Calculated properties

formula	symmetry	system	theory	remark	result
CuO (copper(II) oxide)	R3m	-	PBEsol	-	near-Fermi-level density of states (DOS, window half-width ≈ 0.2 eV) 1.157 states/eV per atom
WC (tungsten carbide)	Fm$\bar{3}$m	with the lattice vectors of TiC	optB88-vdW	-	near-Fermi-level density of states (DOS, window half-width ≈ 0.2 eV) 0.525 states/eV per atom
V$_{2}$Mn intermetallic	I4/mmm	-1% (110) biaxial strain	PBEsol	-	near-Fermi-level density of states (DOS, window half-width ≈ 0.2 eV) 0.477 states/eV per atom; average v$_{F}$ 5.358 10⁵ m/s; strain energy 2.755 meV per atom; average in-plane stress (tensile positive) -3.848 GPa
Mg6IrCu2	P-3m1	-	r2SCAN	-	near-Fermi-level density of states (DOS, window half-width ≈ 0.2 eV) 0.357 states/eV per atom
manganese germanide (Mn$_{2}$Ge)	P6$_{3}$/mmc	-	LDA	-	near-Fermi-level density of states (DOS, window half-width ≈ 0.2 eV) 1.028 states/eV per atom; spin polarization around the Fermi energy -27.34 %; maximum local spin moment 2.608 μ_B
cesium sodium mercury fluoride (CsNaHgF$_{6}$)	P3m1	-	r2SCAN	doubtful: the average over energy may be far from the value at the Fermi level itself, and can even change the other way	near-Fermi-level density of states (DOS, window half-width ≈ 0.2 eV) 0.910 states/eV per atom
RhSn$_{2}$ intermetallic	I4/mcm	+2% (001) biaxial strain	HISS	-	near-Fermi-level density of states (DOS, window half-width ≈ 0.2 eV) 0.264 states/eV per atom; average in-plane stress (tensile positive) 5.158 GPa
V$_{2}$MoZn intermetallic	P4/nmm	-	r2SCAN	-	near-Fermi-level density of states (DOS, window half-width ≈ 0.2 eV) 0.699 states/eV per atom; spin polarization around the Fermi energy 32.25 %; maximum local spin moment 1.374 μ_B
titanium vanadium carbide (Ti$_{4}$VC$_{4}$)	I4/m	-	optB88-vdW	-	near-Fermi-level density of states (DOS, window half-width ≈ 0.2 eV) 0.572 states/eV per atom
lanthanum gold germanide (LaAuGe)	P$\bar{6}$m2	-	r2SCAN	-	near-Fermi-level density of states (DOS, window half-width ≈ 0.2 eV) 0.558 states/eV per atom; average v$_{F}$ 3.136 10⁵ m/s
IrRh intermetallic	Pmmn	-	HSE06	-	near-Fermi-level density of states (DOS, window half-width ≈ 0.2 eV) 0.819 states/eV per atom
titanium gold tin carbide (Ti$_{4}$AuSnC$_{2}$)	P$\bar{6}$m2	-	HSE06	-	near-Fermi-level density of states (DOS, window half-width ≈ 0.2 eV) 0.407 states/eV per atom
CaZnGa$_{2}$Al intermetallic	I$\bar{4}$m2	+1.5% (001) biaxial strain	HSE06	-	near-Fermi-level density of states (DOS, window half-width ≈ 0.2 eV) 0.185 states/eV per atom; strain energy 3.949 meV per atom; average in-plane stress (tensile positive) 2.029 GPa
Ca2NiPd	Fm-3m	on the lattice of Ca2PtPd	HSE06	doubtful: the cells may be in different spin or electronic states, so their differences needn't come from the stated change	near-Fermi-level density of states (DOS, window half-width ≈ 0.2 eV) 0.330 states/eV per atom
Mo$_{2}$Cr$_{3}$Fe intermetallic	R$\bar{3}$m	at 8 gigapascals	PBEsol	-	near-Fermi-level density of states (DOS, window half-width ≈ 0.2 eV) 1.410 states/eV per atom
Pd5GeP	P4/mmm	-	HSE06	-	near-Fermi-level density of states (DOS, window half-width ≈ 0.2 eV) 0.379 states/eV per atom
CaBi	P63/mmc	+1.6% biaxial strain in the (0001) plane	vdW-DF3-opt2	-	near-Fermi-level density of states (DOS, window half-width ≈ 0.2 eV) 0.356 states/eV per atom; average v$_{F}$ 7.305 10⁵ m/s; average in-plane stress (tensile positive) 1.247 GPa
La$_{2}$PtNiZn$_{4}$ intermetallic	Amm2	-	HSE06	-	near-Fermi-level density of states (DOS, window half-width ≈ 0.2 eV) 0.363 states/eV per atom
Zr$_{2}$MoAu intermetallic	P4/mmm	-	r2SCAN	-	near-Fermi-level density of states (DOS, window half-width ≈ 0.2 eV) 0.751 states/eV per atom; average v$_{F}$ 4.120 10⁵ m/s
ordered Au$_{2}$Te$_{0.5}$Se$_{2.5}$	I4/m	with the lattice vectors of Ag$_{4}$TeSe$_{5}$	TM	-	near-Fermi-level density of states (DOS, window half-width ≈ 0.2 eV) 0.429 states/eV per atom
MnP-type nickel germanide	-	-0.8% (010) biaxial strain	r2SCAN	-	near-Fermi-level density of states (DOS, window half-width ≈ 0.2 eV) 0.298 states/eV per atom; strain energy 0.729 meV per atom; average in-plane stress (tensile positive) -1.335 GPa
NbTi$_{2}$C$_{2}$N	P3m1	-	HSE06	-	near-Fermi-level density of states (DOS, window half-width ≈ 0.2 eV) 0.254 states/eV per atom
Hf$_{2}$SiO	P6$_{3}$/mmc	+1.5% (0001) biaxial strain	r2SCAN+SOC	doubtful	near-Fermi-level density of states (DOS, window half-width ≈ 0.2 eV) 0.297 states/eV per atom
Rh$_{2}$CuAl intermetallic	Fm$\bar{3}$m	-	r2SCAN	-	near-Fermi-level density of states (DOS, window half-width ≈ 0.2 eV) 0.894 states/eV per atom; average v$_{F}$ 3.859 10⁵ m/s
barium zinc silicide (BaZn$_{3}$Si)	R3m	-	LDA	-	near-Fermi-level density of states (DOS, window half-width ≈ 0.2 eV) 0.466 states/eV per atom
ordered Hf$_{1.5}$Zr$_{0.5}$N	Amm2	-	optB86b-vdW	-	near-Fermi-level density of states (DOS, window half-width ≈ 0.2 eV) 0.429 states/eV per atom
ScSi$_{2}$ (scandium disilicide)	P6/mmm	-	PBEsol+U	-	near-Fermi-level density of states (DOS, window half-width ≈ 0.2 eV) 0.582 states/eV per atom; average v$_{F}$ 6.084 10⁵ m/s
ZrVSn	P4/nmm	-	PBEsol	-	near-Fermi-level density of states (DOS, window half-width ≈ 0.2 eV) 0.536 states/eV per atom; elastic modulus C$_{11}$ 150.1 GPa; elastic modulus C$_{12}$ 150.1 GPa; elastic modulus C$_{13}$ 100.6 GPa; elastic modulus C$_{33}$ 226.7 GPa; elastic modulus C$_{44}$ 68.18 GPa
RuCuAl4	R-3m	-	optB86b-vdW	-	near-Fermi-level density of states (DOS, window half-width ≈ 0.2 eV) 0.377 states/eV per atom
LaScNi$_{2}$Sn$_{2}$ intermetallic	P$\bar{3}$m1	under +2.25% shear between [11$\bar{2}$0] and [0001]	r2SCAN	-	near-Fermi-level density of states (DOS, window half-width ≈ 0.2 eV) 0.429 states/eV per atom; strain energy 1.576 meV per atom; shear stress τ 1.074 GPa
CrB-type scandium monosilicide	-	-	r2SCAN+rVV10+SOC	-	near-Fermi-level density of states (DOS, window half-width ≈ 0.2 eV) 0.478 states/eV per atom; average v$_{F}$ 4.564 10⁵ m/s
ZrNbRe2	P4/mmm	-	PBEsol	-	near-Fermi-level density of states (DOS, window half-width ≈ 0.2 eV) 0.588 states/eV per atom; average v$_{F}$ 5.524 10⁵ m/s